First-principles data

V_O–F complex near the a-HfO2/a-InGa3Zn2O8 interface, at a depth of 2.5 Å in amorphous InGa3Zn2O8 from interface 1 / r²SCAN (remark: one site in one model; shallow levels aren't counted) / charge state stable throughout the band gap of amorphous InGa3Zn2O8: 1 e